Compound  Space group  System  Functional  Remark  Result
CaHOF(100) slab  Pmn2_1, No. 31  7.0-Å-thick slab  DFT-r2SCAN  -  electron affinity 1.3 eV
Hf3BSe3  P21/m  (010) surface, 3.6 Å film  SevenNet-l3i5 (machine-learned potential)  -  surface energy 1.0 J/m^2
VFe2Sn2Pb  Cmmm, No. 65  -  PET-OMat-S (machine-learned potential)  -  GH 60.94 GPa; E_VRH 147.2 GPa; maximum zone-centre phonon frequency ω_max of the modelled cell 282.1 cm^-1; excess enthalpy over a mechanical mixture of Cmmm VFe2Sn3 and Cmmm VFe2Pb3 -13.76 meV atom⁻¹; VRH Poisson's ratio 0.208; longitudinal wave velocity of the polycrystalline aggregate 4.335 km s⁻¹
Ru2Co  P-6m2, No. 187  -  HSEsol  -  electronic density of states near the Fermi level (within about 0.2 eV) 0.535 states/eV per atom; spin polarization ratio near the Fermi energy -20.37 %; highest spin moment of any atom 2.193 Bohr magnetons
In3Ga3AlAs7  P1, No. 1  -  DFT-HSE06  -  calculated largest gap near EF 0.944 eV; calculated HOMO-LUMO gap 0.944 eV
La3Cu  Pnma, No. 62  Co atom occupying a Cu lattice site, with 12.5% cobalt  HISS  -  electronic density of states near the Fermi level (within about 0.4 eV) 0.950 states/eV per atom
Nb2MnSi2  P4/mbm, No. 127  -  DFT-PBEsol  not the ground state  calculated band gap Eg 0.0 eV
ScHf2NiCu2Al3(010) slab  Amm2, No. 38  16.7-Å-thick slab  r2SCAN+rVV10  -  electronic density of states near the Fermi level (within about 0.2 eV) 0.608 states/eV per atom
MgZrRuRh  F-43m  -  DFT-r2SCAN  -  electronic density of states near the Fermi level (within about 0.2 eV) 0.571 states/eV per atom; mean carrier speed at the Fermi energy 5.452 10⁵ m/s
TaPt2Pd  Pmmn, No. 59  -  PET-OMAD-S (machine-learned potential)  -  heat of formation -0.7 eV/atom
CsIBrF  I4/mmm  -  DFT-PBEsol  -  heat of formation -1.5 eV/atom
Mn3Pt  Pm-3m  -  PBEsol+DMFT  -  highest long-lived on-site d-electron moment in the paramagnetic (PM) phase 1.391 Bohr magnetons; largest instantaneous d-shell magnetic moment 2.463 Bohr magnetons